DFT results

| Compound | Symmetry | System | Method | Remark | Result |
|---|---|---|---|---|---|
| MgO | - | Cr-for-Mg substitution (Cr_Mg), charge +2, spin 1, about C2h symmetry | DFT-HSE06 | - | N↑ − N↓ summed over all Cr atoms 1.98 electrons; N↑ − N↓ summed over all Mg atoms 0.01 electrons; N↑ − N↓ summed over all O atoms 0.01 electrons |
| ZrC | Fm3̄m, No. 225 | vacancy-assisted Li migration, on Zr's site, paired with a vacancy of Zr, rich limits set by the pure elements or spontaneous vacancies, ignoring other compounds | DFT-r2SCAN | this method missed its lab check; diffusion in real samples may be far faster | diffusion activation energy at the equilibrium vacancy concentration under Zr-rich conditions 9.17 eV; diffusion activation energy at the equilibrium vacancy concentration under C-rich conditions 8.02 eV |
| N adatom on a bare rutile-GeO₂(110) slab | - | coverage 0.93 per nm² | HSE06-D3//r2SCAN+rVV10 | not checked against measurements; depends on the slab's thickness | binding energy to the surface (negative if bound) -1.07 eV; ΔE_ads relative to ½ N₂(g) 3.84 eV |
| alpha-quartz SiO₂ | P3₂21, No. 154 | B–Ge complex (B_Si–Ge_Si), net spin 1 μB at charge -2 and 0 μB at charge -3, in a metastable form at charge -2 | HISS | it has rearranged away from the named sites; one charge is never the lowest (negative U); the pair isn't bound at some charges; an unsure charge correction; such values missed their lab check | vertical emission energy for radiative capture of an electron by the defect in charge state -2 1.33 eV; E_abs for electron photoemission to the conduction band from q = -3 (vertical) 4.41 eV; E_em for hole capture at q = -3 (vertical, if radiative) 4.57 eV; vertical absorption energy for exciting a valence band electron to the defect at charge -2 7.64 eV |